DFT-r2SCAN gives BaSiTeO6 [P312] (at 300 kelvin) a lattice thermal conductivity (kL) of 8.7 W/m·K, a lattice contribution to thermal conductivity in the isotopically pure limit of 8.8 W/m·K, a lattice thermal conductivity κL for 100 nm grains of 6.0 W/m·K, a thermal diffusivity α (lattice only) of 4.2 mm²/s, an isochoric volumetric heat capacity of 2.07 MJ/(m³ K) and a mode-heat-capacity-weighted average anharmonic linewidth as a percentage of frequency of 1.0.